- MgIrO4 (P2/c): r2SCAN Wulff-averaged surface energy 1.022 J/m2, relative area of the most exposed facet family in the Wulff construction 29 %, flatness of the Wulff polyhedron 1.04, elongation of the Wulff polyhedron 1.37, formation energy E_f of 5 nm NPs -1.368 eV/atom
- Sc4AsTe3 (P6_3/mmc): r²SCAN+rVV10 Wulff-averaged surface energy 0.96 J/m2, relative area of the most exposed facet family in the Wulff construction 46 %, flatness of the Wulff polyhedron 1, elongation of the Wulff polyhedron 1.21, Wadell sphericity of the Wulff polyhedron 0.93, formation energy E_f of 5 nm NPs -1.278 eV/atom
- SrRhSb (Pnma): r²SCAN+rVV10 Wulff-averaged surface energy 0.799 J/m2, relative area of the most exposed facet family in the Wulff construction 49 %, flatness of the Wulff polyhedron 1.04, elongation of the Wulff polyhedron 1.25, Wadell sphericity of the Wulff polyhedron 0.91, formation energy E_f of 5 nm NPs -0.668 eV/atom
- UCu4Si2 (Pnnm): r2SCAN Wulff-averaged surface energy 1.479 J/m2, flatness of the Wulff polyhedron 1.06, elongation of the Wulff polyhedron 1.01, Wadell sphericity of the Wulff polyhedron 0.95, formation energy E_f of 5 nm NPs -0.071 eV/atom
- Mn5Si3 (P6_3/mcm): PBEsol Wulff-averaged surface energy 2.40 J/m2, flatness of the Wulff polyhedron 1.16, elongation of the Wulff polyhedron 1, formation energy E_f of 5 nm NPs -0.160 eV/atom
- HfTaGe (I4/mmm): r²SCAN+rVV10 Wulff-averaged surface energy 2.40 J/m2, flatness of the Wulff polyhedron 1.08, elongation of the Wulff polyhedron 1, Wadell sphericity of the Wulff polyhedron 0.94, formation energy E_f of 5 nm NPs -0.306 eV/atom
- Gd3YO6 (Ia-3): r²SCAN+rVV10 Wulff-averaged surface energy 1.17 J/m2, flatness of the Wulff polyhedron 1, elongation of the Wulff polyhedron 1, formation energy E_f of 5 nm NPs -3.651 eV/atom
- MnIr2 (I4/mmm): r2SCAN Wulff-averaged surface energy 2.387 J/m2, flatness of the Wulff polyhedron 1.03, elongation of the Wulff polyhedron 1, Wadell sphericity of the Wulff polyhedron 0.92, formation energy E_f of 5 nm NPs -0.008 eV/atom
- Zn3Al2Se6 (C2): r²SCAN+rVV10 Wulff-averaged surface energy 0.67 J/m2, relative area of the most exposed facet family in the Wulff construction 18 %, elongation of the Wulff polyhedron 1.09
- ZrTaBe4 (F-43m): r2SCAN Wulff-averaged surface energy 2.22 J/m2, flatness of the Wulff polyhedron 1, elongation of the Wulff polyhedron 1, Wadell sphericity of the Wulff polyhedron 0.97, formation energy E_f of 5 nm NPs 0.091 eV/atom
- ScHfN2 (R-3m): PBEsol Wulff-averaged surface energy 1.56 J/m2, relative area of the most exposed facet family in the Wulff construction 100 %, flatness of the Wulff polyhedron 1, elongation of the Wulff polyhedron 1, Wadell sphericity of the Wulff polyhedron 0.81, formation energy E_f of 5 nm NPs -1.893 eV/atom
- Cd4SeS3 (P-43m): r2SCAN Wulff-averaged surface energy 0.44 J/m2, relative area of the most exposed facet family in the Wulff construction 99 %, flatness of the Wulff polyhedron 1, elongation of the Wulff polyhedron 1, Wadell sphericity of the Wulff polyhedron 0.91, formation energy E_f of 5 nm NPs -0.701 eV/atom